formula  case  functional  remark  intensity-weighted centroid of the harmonic frequencies [cm⁻¹]  harmonic wavenumber after deuteration (H → D) [cm⁻¹]
low-cristobalite SiO2(101) (single-silanol coverage: 4.9 nm⁻²)  band of the O-H stretch of weakly hydrogen-bonded OH bonded to Si (the higher in wavenumber of 2 such; 2 modes per cell) at the reacting site before the step O-SiMe3* + Al2Me6 → O-Al2Me5* + SiMe4 (earlier: SiMe3(NMe2) binds at O-H and loses NMe2 as HNMe2), simulation cell of 1.6 nm²  r2SCAN+rVV10  such values missed their lab check in r2SCAN+rVV10  3751  2732